Simulation summary

AgP2SbSe6 in C2 by MACE-MPA-0+D3(BJ) (machine-learned potential) => volume per atom 25 Å^3/atom
hexagonal LaCl3 in P63/m, at 2 GPa by DFT (r2SCAN) => volume per atom 25 Å^3/atom
LuCeB6C6 in R3m by DFT-PBEsol => volume per atom 9 Å^3/atom
ScZn3 in P63/mmc by DFT-PBE => volume per atom 17 Å^3/atom